Simulation summary

rhombohedral rubidium mercury tin fluoride (Rb2Hg3Sn2F12) (space group R-3) was studied in r2SCAN+rVV10, where its mean atomic volume equals 17.3 Å3/atom.

triclinic ZnLiI6Br (space group P1) was studied in r²SCAN, where its mean atomic volume equals 40.0 Å3/atom.